crystal, space group, system, theory, remark, result
pristine Mo(110), -, "intact adsorbed CH2, coverage 0.89 per nm²", r2SCAN on r2SCAN+rVV10 geometries, -, work function with the adsorbate 4.43 eV
diamond cubic silicon, -, "Sn–In defect pair (SnSi–InSi), net spin 1 μB at charge 0 and 0 μB at charge -1", DFT (r2SCAN), "the pair isn't bound at some charges; such barriers missed their lab check, and real ones can be far lower", Marcus capture barrier (electron capture at charge 0) 0.62 eV; Marcus capture barrier (hole capture at charge -1) 0.05 eV
cubic Y2O3, Ia-3, "Ge on Y's site next to interstitial H, charge -1, spin 1/2, on the Y site with 6 O at a mean 2.28 Å, about C1 symmetry, nucleus: H with 1 O at 0.99 Å and 2 Y at 2.65 to 2.75 Å, part of the defect, 2.24 Å from the atom with the most spin", DD-PBE0 on HSE06 geometries, this charge is never the stable one, isotropic ¹H hyperfine coupling a -4.99 MHz; axial ¹H hyperfine coupling b (A∥ = a + 2b) 17.0 MHz; net spin on the atom (in its Voronoi cell) 0.144 electrons
pristine AlN (10-10) facet, -, "surface Al atom (bonded to 3 N, and to O of the adsorbate; level with the adsorbate-free surface's top heavy atom; one of 2 alike) beside reacted hexafluoroacetylacetone (enol) (split into C5H2F5O2 (on Al and N) and F (on Al)), coverage 1.08 per nm²", HSE06 ΔSCF on r2SCAN+rVV10 geometries, "its lab check passed, but had no case like this; its calibration, in a metal, may not carry over; other products may be lower", "core-level Al 2p3/2 binding energy (from the vacuum level of the adsorbate-free surface, calibrated to one measured line) 78.59 eV"